First-principles data

Q: What does HSE06 on r2SCAN geometries give for substitutional Sc on the Si site at the Si-core 30° Shockley partial in the basal plane of SiC (P6_3mc, no. 186) (4H polytype, Burgers vector 1/3⟨1-100⟩, line along ⟨11-20⟩, glide plane (0001), core structure: glide set, with its core atoms paired along the line, one defect per 12.3 Å of line) (remark: not checked against measurements)?
A: The thermodynamically stable defect charge state at the core, midgap Fermi level is -1 e, the stable q (bulk site, EF − EV = Eg/2) is -1 e, the core-site defect level (+1/-1) above bulk Ev is 1.36 eV and the ε(0/-1) − E_VBM in the bulk is 0.38 eV.

Task: estimate the HSE06 on r2SCAN geometries result for substitutional W on the Si site at the Lomer dislocation core in Si (Fd-3m, no. 227) (Burgers vector 1/2⟨110⟩, line along ⟨110⟩, glide plane (001), core structure: 5/7 ring, one defect per 15.4 Å of line) (remark: not checked against measurements; the crystal between the cell's cores is strongly sheared).
Answer: thermodynamically stable defect charge state at the core, midgap Fermi level 0.00 e, stable q (bulk site, EF − EV = Eg/2) 0.00 e, core-site defect level (+1/0) above bulk Ev 0.30 eV, core-site defect level (0/-1) above bulk Ev 0.84 eV and ε(0/-1) − E_VBM in the bulk 1.11 eV